formula	space group	functional	remark	harmonic mean of the directional hole effective masses [m_e]
rhombohedral TlTaF6	#148	LDA	doubtful	1.105